First-principles data

compound  symmetry  case  measured  method  remark  result
Ge2PbC2  Ima2  -  -  r²SCAN  -  ΔH_f 0.76 eV per atom
KO2Cl  Cmcm  -  -  HSE06  -  ΔH_f -0.71 eV per atom
Fe2Co2Ni  R3m  -1.2% biaxial strain in the (0001) plane  -  PBEsol  -  largest atomic spin magnetic moment 2.215 μ_B; strain energy E_s 4.356 meV/atom
intermetallic Cu5Ni3  Cmmm  -  -  PBEsol  -  V/N 10.9 Å³/atom
C8H4Cl2N2  C2/c  P = 4 GPa  -  rVV10  without LO-TO splitting  top zone-centre optical mode 3142 cm⁻¹
zinc telluride (ZnTe)  P6422  P = 6 GPa  ZnTe (zincblende, F-43m) at ambient pressure: density = 5.636 g/cm³  HSE06  -  unit-cell edge length a 4.169 Å; unit-cell parameter c 9.484 Å; ρ_calc 6.734 g/cm^3; mean nearest-neighbour (NN) spacing 2.616 Å; shortest Zn nearest-neighbour distance 2.616 Å; longest Zn–neighbour distance in the first coordination sphere 2.616 Å
ordered Cd0.2Hg0.8Te  I-4  -  Cd0.2Hg0.8Te (alloy, F-43m): Young's modulus = 48.1 GPa (single crystal, (111) face, Bridgman-grown)  PBEsol  -  G_Hill 14.16 GPa; VRH Young's modulus 38.19 GPa; elastic stiffness coefficient c11 57.22 GPa; elastic stiffness coefficient c12 32.00 GPa; elastic stiffness coefficient c13 36.50 GPa; elastic stiffness coefficient c33 52.68 GPa
WNb2S6  P-6m2  -  -  LDA  -  N(E) within ~0.2 eV of E_F 0.588 states/eV per atom